Relaxed structures from a DFT study of a Ga vacancy near the interface of SiO2 on the polar faces of GaN

They can include metastable forms and reference structures, such as a clean host or a free molecule. Learned potentials proposed many of the starting structures, and made any amorphous part.

A periodic cell (Ga78H6N75O73Si33, charge -2, net moment 1 μB), relaxed in r2SCAN:
265
Lattice="11.4786 0 0 -0.4415 11.4701 0 0.483 -0.349 25.1699" pbc="T T T"
Si 3.993 8.647 0.149
N 8.503 7.23 0.533
N 5.213 0.128 0.565
N 9.444 4.128 0.706
N 0.168 6.462 0.735
N 1.959 0.306 0.816
N 1.046 3.383 0.849
N 6.286 4.886 0.774
N 3.219 5.723 0.772
N 7.722 10.287 0.847
N 10.36 1.075 0.897
N 7.288 1.92 0.923
N 5.342 7.936 0.857
N 10.842 9.499 0.877
N 4.134 2.717 0.983
N 2.56 8.744 1.081
Ga 8.062 5.421 1.244
Ga 10.276 7.695 1.297
Ga 7.086 8.491 1.308
Ga 3.709 0.89 1.424
Ga 2.793 3.974 1.446
Ga 11.171 4.7 1.366
Ga 5.025 6.179 1.413
Ga 1.199 9.961 1.441
Ga 6.869 0.106 1.466
Ga 0.63 1.582 1.457
Ga 9.069 2.387 1.451
Ga 5.932 3.18 1.499
Ga 1.908 7.012 1.469
Ga 9.495 10.771 1.486
N 11.184 4.678 3.336
N 8.102 5.452 3.269
N 10.29 7.727 3.297
N 7.224 8.486 3.304
N 6.808 0.097 3.401
N 3.7 0.865 3.385
N 0.625 1.619 3.401
N 9.009 2.39 3.407
N 5.911 3.149 3.444
N 2.794 3.936 3.392
N 5.009 6.189 3.385
N 1.902 6.96 3.421
N 1.04 10.034 3.395
N 9.441 10.784 3.427
N 4.164 9.301 3.625
Ga 8.528 7.225 3.945
Ga 5.439 8.011 3.946
Ga 1.944 0.329 4.015
Ga 10.331 1.107 4.019
Ga 7.236 1.875 4.025
Ga 4.124 2.652 4.014
Ga 1.03 3.419 3.995
Ga 9.411 4.201 3.966
Ga 6.352 4.957 3.99
Ga 3.255 5.717 4.017
Ga 0.133 6.467 3.98
Ga 2.422 8.779 3.953
Ga 10.773 9.495 3.988
Ga 7.66 10.25 3.994
Ga 4.585 11.044 4.015
N 1.019 3.422 5.947
N 9.402 4.209 5.935
N 8.536 7.238 5.934
N 1.919 0.356 5.975
N 10.316 1.125 5.985
N 7.213 1.891 5.975
N 4.105 2.673 5.982
N 6.342 4.957 5.96
N 3.258 5.72 5.968
N 0.138 6.475 5.953
N 5.484 7.981 5.985
N 2.344 8.786 5.984
N 10.759 9.522 5.953
N 7.661 10.286 5.966
N 4.585 11.109 6.019
Ga 8.974 2.421 6.548
Ga 1.93 7.004 6.54
Ga 4.144 9.278 6.509
Ga 6.792 0.105 6.597
Ga 3.678 0.876 6.588
Ga 0.615 1.64 6.587
Ga 5.889 3.184 6.571
Ga 2.771 3.959 6.58
Ga 11.171 4.688 6.56
Ga 8.083 5.474 6.606
Ga 5.022 6.228 6.607
Ga 10.288 7.755 6.571
Ga 7.218 8.505 6.601
Ga 1.036 10.043 6.601
Ga 9.434 10.786 6.567
N 8.946 2.433 8.492
N 5.864 3.204 8.534
N 2.73 3.983 8.532
N 11.159 4.685 8.517
N 1.949 7.008 8.482
N 10.281 7.771 8.536
N 9.453 10.793 8.53
N 6.798 0.117 8.567
N 3.655 0.885 8.55
N 0.617 1.649 8.557
N 8.055 5.482 8.591
N 5.01 6.236 8.586
N 7.229 8.534 8.582
N 4.152 9.289 8.565
N 1.028 10.071 8.596
Ga 10.284 1.151 9.042
Ga 0.18 6.495 9.027
Ga 7.187 1.928 9.145
Ga 4.067 2.708 9.078
Ga 2.363 8.771 9.136
Ga 4.566 11.101 9.11
Ga 1.918 0.374 9.236
Ga 0.994 3.437 9.212
Ga 9.391 4.197 9.159
Ga 3.235 5.745 9.207
Ga 8.531 7.258 9.226
Ga 5.477 8.005 9.205
Ga 10.761 9.522 9.224
Ga 7.697 10.316 9.192
Ga 6.286 4.961 9.265
N 10.243 1.174 10.929
N 0.238 6.509 10.9
N 3.994 2.752 10.965
N 7.14 1.951 11.098
N 9.368 4.199 11.113
N 3.241 5.751 11.14
N 2.388 8.784 11.105
N 7.755 10.357 11.149
N 4.545 11.142 11.115
N 8.522 7.258 11.211
N 1.932 0.397 11.309
N 0.911 3.423 11.251
N 6.226 4.952 11.296
N 5.5 8.038 11.251
N 10.795 9.479 11.271
Ga 4.144 9.33 11.468
Ga 11.116 4.84 11.637
Ga 6.806 0.152 11.693
Ga 3.751 1.03 11.712
Ga 0.447 1.57 11.72
Ga 8.929 2.406 11.69
Ga 5.733 3.117 11.731
Ga 10.362 7.594 11.688
Ga 9.548 10.896 11.71
Ga 2.733 3.988 11.819
Ga 8.026 5.445 11.8
Ga 1.91 6.992 11.806
Ga 7.279 8.607 11.901
Ga 1.104 10.018 11.899
Ga 4.921 6.272 11.991
O 10.632 6.078 13.089
O 10.939 0.318 13.237
O 4.914 2.112 13.216
H 2.741 3.933 13.346
H 1.707 6.933 13.319
O 6.634 -0.156 13.439
O 8.925 2.004 13.463
O 8.174 5.349 13.604
O 7.399 8.94 13.702
O 1.414 9.743 13.654
O 4.767 6.46 13.825
Si 9.803 0.935 14.284
Si 9.602 5.621 14.269
Si 7.049 10.361 14.403
Si 4.977 2.509 14.799
O 3.522 10.713 14.847
O 8.458 11.139 14.781
O 6.034 3.753 14.889
O 10.158 4.275 14.945
Si 2.353 9.564 14.926
O 3.118 8.14 15.008
Si 3.898 6.73 15.159
O 2.795 5.525 15.335
O 9.614 6.85 15.326
O 3.525 2.95 15.361
O 10.548 1.704 15.505
O 5.489 1.264 15.676
O 0.986 3.499 15.663
O 6.038 10.249 15.688
Si 10.892 3.236 15.928
Si 2.484 4.052 15.929
Si 4.708 11.159 15.874
O 7.299 5.969 16.048
Si 6.748 4.43 16.177
O 1.49 9.758 16.268
Si 8.475 7.039 16.448
O 4.733 6.825 16.591
O 8.137 8.622 16.601
O 7.918 3.442 16.68
O 10.394 10.05 16.696
O 5.61 4.502 17.339
Si 0.35 9.673 17.381
Si 8.942 9.804 17.386
O 4.117 10.984 17.362
O 10.364 3.451 17.463
O 2.59 4.145 17.517
O 7.995 11.102 17.576
Si 5.215 5.977 17.914
O 9.031 6.603 17.899
Si 8.826 3.328 18.027
O 0.253 8.152 17.973
O 0.724 10.774 18.523
O 8.579 1.927 18.763
O 6.537 6.479 18.763
Si 4.79 0.057 18.866
Si 7.922 0.463 18.885
Si 2.627 4.939 18.907
O 3.979 5.846 18.948
O 9.339 9.385 18.905
O 6.329 0.524 18.972
O 8.356 4.459 19.09
O 1.325 5.896 19.077
Si 8.096 6.065 19.116
O 3.884 1.368 19.167
Si 0.822 7.423 19.314
O 2.153 8.286 19.626
O 3.981 10.255 19.808
Si 1.071 -0.116 20.044
O 2.685 3.753 19.983
O 8.453 -0.271 20.228
O 1.52 1.427 20.181
Si 2.964 2.183 20.246
Si 9.298 10.234 20.295
O 11.025 -0.284 20.521
O 8.617 6.68 20.501
O 11.171 7.425 20.488
Si 2.807 9.433 20.548
O 1.633 10.474 20.964
Si 9.754 7.538 21.299
O 9.257 9.081 21.393
O 3.73 2.19 21.648
O 3.31 8.648 21.858
O 5.489 0.271 22.243
Si 4.72 1.586 22.769
O 9.827 7.1 22.855
O 1.167 7.485 23.157
Si 2.521 8.32 23.228
O 10.776 4.816 23.541
O 5.002 5.083 23.489
O 7.503 5.956 23.498
O 1.181 0.483 23.553
O 10.528 2.232 23.551
O 5.67 2.586 23.572
O 2.286 4.952 23.64
O 8.3 3.474 23.699
O 7.365 11.117 23.685
O 7.921 8.509 23.826
Ga 5.571 10.964 23.796
O 3.708 0.876 23.889
Ga 6.658 4.322 23.909
Ga 0.708 5.871 23.926
Si 8.563 7.012 23.922
O 2.19 9.772 23.886
O 9.858 10.397 23.861
Si 9.851 3.594 24.04
O 3.628 7.268 24.042
Ga 10.953 0.612 24.103
Si 2.478 -0.11 24.215
Si 3.676 5.529 24.169
O 4.845 9.362 24.193
Si 8.351 10.005 24.235
H 1.559 3.035 24.995
H 11.292 9.237 25.027
H 7.748 1.606 25.067
H 4.743 2.395 25.129

A periodic cell (Ga78H6N75O73Si33, charge -2, net moment 1 μB), relaxed in r2SCAN:
265
Lattice="11.4786 0 0 -0.4415 11.4701 0 0.483 -0.349 25.1699" pbc="T T T"
N 2.085 8.817 0.296
N 8.477 7.208 0.514
N 4.656 11.389 0.485
N 9.372 4.196 0.717
N 3.225 5.755 0.737
N 0.117 6.496 0.726
N 5.488 7.97 0.71
N 1.875 0.455 0.84
N 6.236 4.878 0.771
N 10.305 1.206 0.94
N 7.197 1.934 0.926
N 1.007 3.48 0.875
N 10.676 9.593 0.866
N 7.71 10.373 0.852
N 4.087 2.726 0.992
Ga 1.918 7.155 1.218
Ga 10.251 7.753 1.248
Ga 7.998 5.459 1.265
Ga 7.141 8.559 1.339
Ga 1.065 10.052 1.3
Ga 6.767 0.11 1.423
Ga 3.678 0.877 1.382
Ga 2.761 4.036 1.448
Ga 11.122 4.767 1.359
Ga 5.002 6.281 1.38
Ga 0.567 1.707 1.51
Ga 8.972 2.455 1.458
Ga 5.865 3.193 1.536
Ga 9.437 10.901 1.518
N 1.902 7.073 3.245
N 11.147 4.739 3.333
N 8.058 5.509 3.273
N 4.993 6.268 3.342
N 10.254 7.787 3.26
N 7.206 8.552 3.309
N 1.023 10.08 3.287
N 6.756 0.14 3.376
N 3.676 0.906 3.356
N 0.586 1.688 3.439
N 8.952 2.457 3.416
N 2.765 3.999 3.391
N 9.412 10.862 3.449
N 5.865 3.201 3.46
N 4.115 9.349 3.483
Ga 3.217 5.808 3.939
Ga 0.139 6.547 3.887
Ga 8.509 7.279 3.938
Ga 5.402 8.086 3.918
Ga 2.388 8.841 3.921
Ga 10.752 9.552 3.939
Ga 1.914 0.372 3.969
Ga 10.289 1.183 4.031
Ga 7.188 1.914 4.021
Ga 4.077 2.695 4.006
Ga 1 3.491 3.997
Ga 9.376 4.264 3.966
Ga 6.309 5.016 3.982
Ga 7.628 10.32 3.988
Ga 4.542 11.074 3.991
N 1.895 0.391 5.94
N 0.997 3.473 5.944
N 9.373 4.256 5.933
N 6.308 5.005 5.948
N 3.229 5.777 5.909
N 0.13 6.529 5.888
N 8.513 7.284 5.922
N 2.326 8.834 5.944
N 10.744 9.569 5.915
N 10.287 1.175 5.991
N 7.18 1.928 5.97
N 4.075 2.709 5.972
N 5.45 8.041 5.954
N 7.634 10.334 5.958
N 4.555 11.134 5.994
Ga 8.942 2.465 6.544
Ga 11.15 4.747 6.528
Ga 1.906 7.05 6.511
Ga 10.277 7.798 6.533
Ga 4.115 9.319 6.525
Ga 9.414 10.827 6.548
Ga 6.76 0.142 6.59
Ga 3.65 0.909 6.571
Ga 0.597 1.682 6.566
Ga 5.859 3.224 6.56
Ga 2.752 4.013 6.553
Ga 8.054 5.52 6.594
Ga 4.987 6.28 6.577
Ga 7.192 8.55 6.584
Ga 1.013 10.086 6.58
N 3.639 0.912 8.537
N 0.605 1.675 8.54
N 8.924 2.458 8.484
N 5.846 3.23 8.523
N 2.72 4.016 8.509
N 11.141 4.721 8.488
N 1.929 7.042 8.455
N 10.265 7.802 8.507
N 9.436 10.817 8.515
N 6.774 0.144 8.56
N 8.035 5.512 8.576
N 4.989 6.269 8.56
N 7.207 8.562 8.567
N 4.13 9.318 8.56
N 1.013 10.1 8.576
Ga 10.269 1.177 9.024
Ga 0.161 6.526 9.007
Ga 7.167 1.953 9.144
Ga 4.05 2.736 9.071
Ga 9.375 4.224 9.135
Ga 2.34 8.8 9.131
Ga 4.546 11.131 9.116
Ga 1.905 0.4 9.228
Ga 0.979 3.468 9.179
Ga 6.266 4.987 9.245
Ga 3.216 5.776 9.186
Ga 8.516 7.287 9.207
Ga 5.46 8.031 9.197
Ga 10.747 9.548 9.208
Ga 7.678 10.344 9.183
N 10.235 1.187 10.912
N 0.221 6.524 10.881
N 3.987 2.766 10.964
N 7.127 1.959 11.102
N 9.358 4.205 11.083
N 3.225 5.768 11.118
N 2.371 8.8 11.097
N 7.742 10.37 11.142
N 4.535 11.154 11.118
N 0.904 3.438 11.216
N 8.511 7.27 11.201
N 5.487 8.051 11.243
N 1.927 0.409 11.305
N 6.216 4.958 11.272
N 10.79 9.49 11.261
Ga 4.128 9.341 11.465
Ga 11.106 4.844 11.61
Ga 6.795 0.16 11.71
Ga 3.746 1.047 11.736
Ga 0.442 1.587 11.689
Ga 8.922 2.417 11.681
Ga 5.721 3.123 11.733
Ga 10.35 7.605 11.669
Ga 9.539 10.907 11.695
Ga 2.719 4.004 11.803
Ga 8.018 5.448 11.776
Ga 1.894 7.005 11.791
Ga 7.268 8.62 11.899
Ga 1.096 10.033 11.917
Ga 4.914 6.272 11.964
O 10.645 6.019 13.081
O 10.933 0.297 13.215
O 4.878 2.038 13.221
H 2.72 3.938 13.329
H 1.681 6.943 13.301
O 6.637 -0.15 13.458
O 8.937 1.995 13.452
O 8.183 5.292 13.571
O 7.389 8.943 13.701
O 1.46 9.762 13.669
O 4.792 6.367 13.8
Si 9.809 0.919 14.271
Si 9.603 5.57 14.253
Si 7.053 10.361 14.418
Si 4.951 2.416 14.818
O 8.47 11.129 14.789
O 6.052 3.628 14.885
O 3.163 8.081 14.929
O 10.12 4.249 15.007
Si 2.373 9.493 14.951
O 3.525 10.65 14.979
Si 3.923 6.667 15.126
O 3.499 2.908 15.337
O 2.801 5.485 15.328
O 9.609 6.83 15.276
O 10.574 1.671 15.485
O 0.968 3.497 15.7
O 6.076 10.234 15.723
O 5.416 1.197 15.765
Si 2.483 4.018 15.935
Si 10.88 3.194 15.958
O 7.358 5.833 16.032
Si 4.716 11.077 16
Si 6.771 4.306 16.172
O 1.508 9.558 16.302
Si 8.505 6.939 16.44
O 4.775 6.771 16.545
O 7.898 3.287 16.715
O 8.161 8.514 16.66
O 10.471 9.866 16.847
O 5.617 4.43 17.309
O 10.341 3.33 17.499
O 2.632 4.1 17.517
Si 0.466 9.594 17.508
Si 8.994 9.647 17.491
O 4.209 10.791 17.507
O 8.081 10.971 17.683
Si 5.259 5.922 17.864
O 9.107 6.457 17.862
Si 8.805 3.193 18.066
O 0.499 8.174 18.305
O 0.876 10.819 18.503
O 6.594 6.425 18.68
O 8.544 1.809 18.84
Si 2.732 4.857 18.925
O 4.054 5.804 18.926
Si 4.846 -0.198 19.048
Si 7.981 0.303 19.006
O 9.348 9.19 19.007
O 6.391 0.262 19.148
O 8.344 4.361 19.099
Si 8.129 5.973 19.069
O 1.439 5.797 19.167
O 3.962 1.145 19.282
Si 0.97 7.291 19.592
Si 1.168 -0.139 20.047
O 2.873 3.646 19.96
O 3.996 10.027 20.02
O 2.258 8.023 20.223
O 1.627 1.395 20.29
Si 3.111 2.09 20.307
O 8.118 11.056 20.342
O 8.583 6.639 20.45
Si 9.414 10.095 20.364
O 10.659 11.12 20.445
O 11.199 7.102 20.616
Si 2.837 9.348 20.967
O 1.636 10.432 21.012
Si 9.762 7.351 21.319
O 9.5 8.946 21.473
O 3.963 2.197 21.663
O 5.356 0.053 22.293
O 3.172 8.922 22.486
Si 4.833 1.475 22.814
O 9.633 6.729 22.816
O 0.985 7.655 23.333
O 5.76 8.946 23.396
O 4.878 4.429 23.53
O 6.048 2.237 23.575
O 9.778 2.233 23.627
O 8.349 4.397 23.638
O 11.054 4.596 23.555
O 2.318 5.092 23.578
O 6.972 6.58 23.625
Ga 5.621 10.676 23.721
O 7.81 -0.253 23.755
O 1.114 1.247 23.766
O 4.31 6.901 23.803
O 8.375 8.645 23.831
Si 2.141 8.699 23.782
O 1.534 10.241 23.79
O 9.921 10.673 23.838
O 3.679 1.023 23.922
Ga 0.738 5.94 23.932
Ga 6.58 4.03 23.998
Si 8.509 7.052 23.956
Ga 10.855 0.909 24.14
Si 9.783 3.774 24.062
Si 3.777 5.407 24.112
Si 2.286 0.278 24.249
Si 5.733 7.586 24.185
Si 8.454 10.176 24.253
H 1.502 3.074 25.021
H 11.111 9.369 25.02
H 7.646 1.55 25.07
H 4.646 2.396 25.146

A periodic cell (Ga78H6N75O73Si33, charge +1), relaxed in r2SCAN:
265
Lattice="11.4786 0 0 -0.4415 11.4701 0 0.483 -0.349 25.1699" pbc="T T T"
N 2.107 8.817 0.249
N 8.496 7.232 0.491
N 5.533 8.071 0.559
N 9.395 4.208 0.669
N 6.256 4.92 0.715
N 3.276 5.798 0.665
N 0.142 6.5 0.684
N 1.917 0.452 0.809
N 1.052 3.499 0.828
N 10.709 9.592 0.838
N 7.761 10.427 0.799
N 10.353 1.225 0.877
N 7.191 1.947 0.855
N 4.123 2.728 0.913
N 4.566 10.906 0.896
Ga 8.029 5.468 1.236
Ga 1.931 7.148 1.175
Ga 10.286 7.752 1.232
N 4.195 9.874 1.206
Ga 11.15 4.775 1.328
Ga 5.037 6.347 1.297
Ga 7.203 8.586 1.285
Ga 1.083 10.043 1.278
Ga 9.014 2.475 1.4
Ga 2.798 4.087 1.387
Ga 6.978 0.193 1.487
Ga 3.54 1.052 1.509
Ga 0.592 1.736 1.473
Ga 5.887 3.245 1.503
Ga 9.519 10.928 1.492
N 8.081 5.532 3.231
N 1.964 7.123 3.205
N 10.274 7.807 3.23
N 2.812 4.009 3.329
N 11.181 4.758 3.293
N 5.013 6.362 3.272
N 7.189 8.594 3.256
N 1.103 10.084 3.262
N 6.75 0.129 3.368
N 3.718 0.883 3.387
N 0.623 1.701 3.397
N 8.962 2.459 3.356
N 5.884 3.236 3.414
N 9.455 10.877 3.41
Ga 9.401 4.277 3.943
Ga 3.254 5.823 3.913
Ga 0.166 6.568 3.876
Ga 8.523 7.297 3.92
Ga 10.793 9.556 3.937
Ga 1.913 0.384 3.999
Ga 10.316 1.208 4.019
Ga 7.202 1.953 4.025
Ga 4.12 2.727 4.029
Ga 1.035 3.511 3.976
Ga 6.331 5.067 3.956
Ga 5.406 8.146 3.961
Ga 2.451 8.862 3.959
Ga 7.684 10.33 3.998
Ga 4.55 10.986 4.04
N 1.914 0.402 5.932
N 7.194 1.942 5.945
N 1.024 3.486 5.908
N 9.392 4.269 5.894
N 6.323 5.03 5.906
N 3.256 5.789 5.868
N 0.157 6.548 5.853
N 8.526 7.305 5.885
N 5.455 8.078 5.926
N 2.383 8.853 5.916
N 10.778 9.582 5.89
N 7.663 10.349 5.935
N 10.31 1.191 5.959
N 4.101 2.719 5.958
N 4.572 11.114 5.974
Ga 8.965 2.48 6.541
Ga 11.171 4.758 6.517
Ga 1.93 7.053 6.505
Ga 10.296 7.81 6.528
Ga 6.788 0.156 6.595
Ga 3.669 0.921 6.579
Ga 0.615 1.703 6.574
Ga 5.883 3.25 6.566
Ga 2.769 4.028 6.554
Ga 8.075 5.534 6.584
Ga 5.004 6.292 6.577
Ga 7.22 8.568 6.592
Ga 4.139 9.327 6.623
Ga 1.037 10.099 6.595
Ga 9.447 10.844 6.554
N 1.945 7.057 8.432
N 6.786 0.154 8.541
N 3.659 0.918 8.52
N 0.624 1.685 8.526
N 8.938 2.467 8.465
N 5.863 3.244 8.506
N 2.736 4.028 8.49
N 11.157 4.731 8.462
N 8.05 5.523 8.55
N 5.006 6.287 8.537
N 10.28 7.811 8.482
N 9.453 10.827 8.499
N 7.218 8.572 8.551
N 4.146 9.327 8.577
N 1.034 10.105 8.563
Ga 10.285 1.188 9.03
Ga 0.174 6.534 9.008
Ga 7.182 1.964 9.148
Ga 4.065 2.748 9.073
Ga 9.391 4.234 9.133
Ga 4.563 11.149 9.148
Ga 1.923 0.411 9.243
Ga 0.992 3.48 9.187
Ga 6.281 5 9.249
Ga 3.231 5.787 9.185
Ga 8.533 7.295 9.208
Ga 5.481 8.035 9.23
Ga 2.35 8.803 9.16
Ga 10.761 9.553 9.216
Ga 7.694 10.355 9.191
N 10.245 1.192 10.908
N 0.23 6.528 10.876
N 3.996 2.772 10.953
N 7.133 1.964 11.094
N 9.367 4.21 11.07
N 3.237 5.777 11.103
N 2.385 8.805 11.104
N 7.749 10.376 11.137
N 4.543 11.163 11.118
N 0.913 3.444 11.207
N 8.52 7.277 11.188
N 5.494 8.056 11.246
N 10.797 9.492 11.244
N 1.938 0.414 11.301
N 6.223 4.967 11.259
Ga 4.139 9.352 11.498
Ga 11.114 4.849 11.619
Ga 6.806 0.169 11.727
Ga 0.449 1.59 11.697
Ga 8.931 2.423 11.685
Ga 5.727 3.129 11.734
Ga 10.359 7.602 11.683
Ga 9.546 10.911 11.701
Ga 3.76 1.061 11.759
Ga 2.729 4.014 11.801
Ga 8.027 5.454 11.775
Ga 1.904 7.004 11.799
Ga 7.278 8.624 11.909
Ga 1.097 10.036 11.922
Ga 4.916 6.273 11.981
O 10.637 6.018 13.082
O 10.922 0.285 13.213
O 4.87 2.026 13.205
H 2.735 3.959 13.325
H 1.69 6.913 13.305
O 8.914 1.966 13.441
O 6.607 -0.184 13.459
O 8.18 5.285 13.561
O 7.378 8.929 13.707
O 1.435 9.714 13.661
O 4.761 6.355 13.806
Si 9.791 0.9 14.275
Si 9.596 5.554 14.262
Si 7.031 10.343 14.432
Si 4.927 2.396 14.813
O 8.447 11.115 14.793
O 6.036 3.597 14.886
Si 2.35 9.463 14.947
O 3.512 10.612 14.943
O 10.1 4.225 15.009
O 3.125 8.044 14.962
Si 3.904 6.638 15.15
O 3.467 2.876 15.312
O 9.596 6.805 15.293
O 2.795 5.448 15.373
O 10.558 1.65 15.483
O 5.389 1.173 15.749
O 0.944 3.482 15.728
O 6.051 10.222 15.739
Si 10.857 3.171 15.969
Si 2.468 3.976 15.96
O 7.362 5.761 16.05
Si 4.678 11.058 15.984
Si 6.753 4.244 16.192
O 1.481 9.577 16.292
Si 8.486 6.887 16.454
O 4.774 6.741 16.558
O 7.854 3.201 16.748
O 8.111 8.459 16.671
O 10.422 9.811 16.825
O 5.592 4.385 17.32
O 10.306 3.28 17.511
O 2.639 4.003 17.548
Si 0.423 9.573 17.478
Si 8.955 9.593 17.475
O 4.116 10.811 17.486
O 8.062 10.926 17.708
Si 5.239 5.878 17.872
O 9.087 6.422 17.885
Si 8.779 3.13 18.088
O 0.482 8.152 18.274
O 0.781 10.806 18.489
O 6.57 6.375 18.704
O 8.53 1.748 18.899
Si 2.713 4.804 18.931
O 4.03 5.757 18.935
Si 4.772 -0.187 19.021
Si 7.921 0.258 18.998
O 9.31 9.144 19.002
O 6.335 0.224 19.096
O 8.321 4.305 19.117
O 1.413 5.752 19.133
Si 8.104 5.916 19.076
O 3.92 1.153 19.349
Si 0.948 7.247 19.539
Si 1.065 -0.155 20.023
O 2.834 3.632 20.027
O 3.93 10.027 20.005
O 2.23 7.971 20.207
O 1.544 1.366 20.302
Si 9.35 10.046 20.345
Si 3.023 2.069 20.357
O 7.961 10.928 20.388
O 10.542 11.128 20.431
O 8.559 6.578 20.472
O 11.187 7.085 20.587
Si 2.751 9.329 20.903
O 1.519 10.378 20.981
Si 9.755 7.315 21.279
O 9.447 8.909 21.469
O 5.572 0.27 21.813
O 3.776 2.115 21.797
O 3.142 8.971 22.442
Ga 6.204 10.556 22.503
Si 4.881 1.409 22.734
O 9.685 6.735 22.813
O 5.796 8.963 23.109
O 0.978 7.648 23.314
O 4.934 4.478 23.456
O 11.091 4.574 23.513
O 2.361 5.125 23.531
O 7.878 -0.28 23.619
O 6.019 2.212 23.563
O 9.851 2.205 23.604
O 8.371 4.348 23.585
O 7.032 6.602 23.563
O 1.291 1.268 23.74
O 4.359 6.954 23.715
Si 2.127 8.699 23.72
O 8.381 8.67 23.832
O 1.458 10.205 23.807
O 10.008 10.693 23.812
O 3.935 0.608 23.863
Ga 6.606 4.016 23.926
Ga 0.757 5.926 23.873
Si 8.565 7.071 23.926
Si 9.817 3.756 24.008
Si 3.825 5.45 24.029
Si 5.796 7.638 23.992
Ga 11.004 0.928 24.068
Si 2.396 0.207 24.198
Si 8.547 10.202 24.213
H 7.623 1.546 24.999
H 1.541 3.091 24.973
H 11.168 9.369 24.99
H 4.715 2.339 25.066
